Calculated properties

monoclinic HfO2 [P21/c], interstitial Li paired with a La dopant on a Hf site, charge +1, spin 1/2, about C1 symmetry, nucleus: O with 1 Li at 2.02 Å, 2 Hf at 2.03 to 2.11 Å, 1 O at 2.13 Å and 1 La at 2.45 Å, 2.13 Å from the atom with the most spin; PBEsol on HSE06 geometries; isotropic ¹⁷O hyperfine coupling a -37.4 MHz; axial ¹⁷O hyperfine coupling b (A∥ = a + 2b) -55.6 MHz; quadrupole coupling eQVzz/h of ¹⁷O -4.81 MHz; net spin on the atom (in its Voronoi cell) 0.346 electrons
alpha-Al2O3, Cr dopant on an Al site, charge +1, spin 1, about C1 symmetry, nucleus: O with 1 Cr at 1.84 Å and 3 Al at 1.89 to 2.04 Å, 1.84 Å from the atom with the most spin; r²SCAN on HSE06 geometries (remark: in a test radical the isotropic part was over 25% off the all-electron value); isotropic ¹⁷O hyperfine coupling a 1.75 MHz; axial ¹⁷O hyperfine coupling b (A∥ = a + 2b) -3.58 MHz
rutile GeO2 [P42/mnm], N on O's site next to N on O's site, charge 0, spin 1, about C2h symmetry, nucleus: O with 3 Ge at 1.88 to 1.91 Å, 2.68 Å from the atom with the most spin, mean of 4 alike; DD-PBE0 on HSE06 geometries; isotropic ¹⁷O hyperfine coupling a -4.24 MHz; axial ¹⁷O hyperfine coupling b (A∥ = a + 2b) -2.38 MHz; quadrupole coupling eQVzz/h of ¹⁷O 7.59 MHz; net spin on the atom (in its Voronoi cell) 0.030 electrons
monoclinic ZrO2 [P21/c], La dopant on a Zr site paired with a Ge dopant on a Zr site, charge 0, spin 1/2, about C1 symmetry, nucleus: O with 1 Ge at 1.87 Å, 1 O at 2.15 Å, 1 Zr at 2.17 Å and 1 La at 2.52 Å, 2.15 Å from the atom with the most spin; DFT-HSE06 (remark: a lower, rearranged state exists); isotropic ¹⁷O hyperfine coupling a -63.0 MHz; axial ¹⁷O hyperfine coupling b (A∥ = a + 2b) -67.0 MHz; quadrupole coupling eQVzz/h of ¹⁷O 7.25 MHz; field-gradient asymmetry η 0.34; net spin on the atom (in its Voronoi cell) 0.409 electrons; net s spin on the atom (in its PAW sphere) 0.010 electrons
α-quartz SiO2 [P3221], Mg on Si's site next to S on O's site, charge -1, spin 1/2, about C1 symmetry, nucleus: O with 2 Si at 1.61 Å, 3.04 Å from the atom with the most spin; DD-PBE0 on HSE06 geometries; isotropic ¹⁷O hyperfine coupling a -4.90 MHz; axial ¹⁷O hyperfine coupling b (A∥ = a + 2b) -3.68 MHz; quadrupole coupling eQVzz/h of ¹⁷O -5.45 MHz; net spin on the atom (in its Voronoi cell) 0.021 electrons
bixbyite In2O3, In-site vacancy paired with a N dopant on an O site, charge 0, spin 1, on the In site with 6 O at a mean 2.19 Å, about C1 symmetry, nucleus: O with 1 N at 1.24 Å, 1.24 Å from the atom with the most spin; PBEsol on HSE06 geometries; isotropic ¹⁷O hyperfine coupling a -12.4 MHz; axial ¹⁷O hyperfine coupling b (A∥ = a + 2b) 24.7 MHz; quadrupole coupling eQVzz/h of ¹⁷O -6.81 MHz; net spin on the atom (in its Voronoi cell) 0.581 electrons
zircon-type ZrSiO4, Y dopant on a Zr site, charge 0, spin 1/2, about C1 symmetry, nucleus: O with 1 Si at 1.66 Å and 2 Zr at 2.13 to 2.83 Å, with the most spin; DFT-HSE06 (remark: the defect's images may have set the spin's place); isotropic ¹⁷O hyperfine coupling a -55.1 MHz; axial ¹⁷O hyperfine coupling b (A∥ = a + 2b) -90.5 MHz; quadrupole coupling eQVzz/h of ¹⁷O -9.56 MHz; field-gradient asymmetry η 0.77; net spin on the atom (in its Voronoi cell) 0.561 electrons; net s spin on the atom (in its PAW sphere) 0.011 electrons
beta-Ga2O3 [C2/m], O-site vacancy paired with a Li dopant on a Ga site, charge -1, spin 1/2, on the O site with 3 Ga at a mean 1.91 Å and the Ga site with 6 O at a mean 2.00 Å, about C1 symmetry, nucleus: O with 3 Ga at 1.84 to 1.95 Å, 3.53 Å from the atom with the most spin; DD-PBE0 on HSE06 geometries (remark: this charge is never the stable one); isotropic ¹⁷O hyperfine coupling a -13.1 MHz; axial ¹⁷O hyperfine coupling b (A∥ = a + 2b) -2.36 MHz; quadrupole coupling eQVzz/h of ¹⁷O 5.81 MHz; net spin on the atom (in its Voronoi cell) 0.019 electrons
rocksalt MgO, Ti dopant on a Mg site, charge 0, spin 1, about C2h symmetry, nucleus: O with 5 Mg at 2.07 to 2.12 Å and 1 Ti at 2.14 Å, 2.14 Å from the atom with the most spin, mean of 4 alike; DD-PBE0 on HSE06 geometries; isotropic ¹⁷O hyperfine coupling a 1.06 MHz; axial ¹⁷O hyperfine coupling b (A∥ = a + 2b) -1.78 MHz; quadrupole coupling eQVzz/h of ¹⁷O 0.46 MHz; net spin on the atom (in its Voronoi cell) 0.034 electrons
HfZrO4 [Pc], Ag on Hf's site, polar orthorhombic phase, Hf and Zr in alternate (001) planes, charge +1, spin 1, about C1 symmetry, nucleus: O with 2 Hf at 2.13 to 2.30 Å, 2 Zr at 2.15 to 2.30 Å and 1 O at 2.35 Å, 2.35 Å from the atom with the most spin; DD-PBE0 on HSE06 geometries (remark: a lower, rearranged state exists); isotropic ¹⁷O hyperfine coupling a -13.3 MHz; axial ¹⁷O hyperfine coupling b (A∥ = a + 2b) -11.6 MHz; quadrupole coupling eQVzz/h of ¹⁷O 2.02 MHz; net spin on the atom (in its Voronoi cell) 0.136 electrons
rutile (TiO2), F dopant on an O site paired with a F dopant on an O site, charge 0, spin 1, about C2 symmetry, nucleus: O with 3 Ti at 1.89 to 2.03 Å, 2.03 Å from the atom with the most spin, mean of 2 alike; DFT-HSE06; isotropic ¹⁷O hyperfine coupling a 2.84 MHz; axial ¹⁷O hyperfine coupling b (A∥ = a + 2b) -1.16 MHz; quadrupole coupling eQVzz/h of ¹⁷O 1.37 MHz; field-gradient asymmetry η 0.78; net spin on the atom (in its Voronoi cell) 0.013 electrons; net s spin on the atom (in its PAW sphere) -0.001 electrons
diamond (C), substitutional O paired with substitutional Mg, charge 0, spin 1, about Cs symmetry, nucleus: O with 2 C at 1.42 Å and 1 Mg at 1.73 Å, part of the defect, 2.08 Å from the atom with the most spin; DD-PBE0 on HSE06 geometries (remark: the ground state is unsure); isotropic ¹⁷O hyperfine coupling a -88.1 MHz; axial ¹⁷O hyperfine coupling b (A∥ = a + 2b) -7.46 MHz; quadrupole coupling eQVzz/h of ¹⁷O -12.3 MHz; net spin on the atom (in its Voronoi cell) 0.099 electrons
InGaZnO4 [P2/m], Mn on Ga's site, Ga and Zn ordered in rows, charge -1, spin 5/2, about Cs symmetry, nucleus: O with 1 Ga at 1.84 Å, 2 Zn at 1.94 to 2.19 Å and 1 Mn at 2.07 Å, 2.07 Å from the atom with the most spin, mean of 2 alike; DD-PBE0 on HSE06 geometries; isotropic ¹⁷O hyperfine coupling a -7.64 MHz; axial ¹⁷O hyperfine coupling b (A∥ = a + 2b) -0.81 MHz; quadrupole coupling eQVzz/h of ¹⁷O -3.51 MHz; net spin on the atom (in its Voronoi cell) 0.066 electrons
hexagonal La2O3, interstitial O paired with interstitial O, charge -1, spin 1/2, about C1 symmetry, nucleus: O with 4 La at 2.34 to 2.42 Å and 1 O at 2.49 Å, 2.49 Å from the atom with the most spin; r²SCAN on HSE06 geometries (remark: this charge is never the stable one; in a test radical the isotropic part was over 25% off the all-electron value); isotropic ¹⁷O hyperfine coupling a -23.5 MHz; axial ¹⁷O hyperfine coupling b (A∥ = a + 2b) -18.3 MHz
wurtzite ZnO [P63mc], N dopant on an O site paired with a Cu dopant on a Zn site, charge +3, spin 1/2, about Cs symmetry, nucleus: O with 1 Cu at 1.81 Å and 3 Zn at 1.96 to 2.02 Å, 2.84 Å from the atom with the most spin, mean of 2 alike; DFT-HSE06 (remark: may be spin-contaminated); isotropic ¹⁷O hyperfine coupling a 6.28 MHz; axial ¹⁷O hyperfine coupling b (A∥ = a + 2b) 8.39 MHz; quadrupole coupling eQVzz/h of ¹⁷O -1.80 MHz; field-gradient asymmetry η 0.12; net spin on the atom (in its Voronoi cell) -0.047 electrons; net s spin on the atom (in its PAW sphere) -0.001 electrons
zincblende InP, interstitial H paired with an O dopant on a P site, charge +1, spin 1/2, about C3v symmetry, nucleus: O with 1 H at 0.99 Å and 3 In at 2.39 to 2.41 Å, part of the defect, 0.99 Å from the atom with the most spin; DD-PBE0 on HSE06 geometries (remark: this charge is never the stable one); isotropic ¹⁷O hyperfine coupling a -126 MHz; axial ¹⁷O hyperfine coupling b (A∥ = a + 2b) -8.47 MHz; quadrupole coupling eQVzz/h of ¹⁷O -4.02 MHz; net spin on the atom (in its Voronoi cell) 0.061 electrons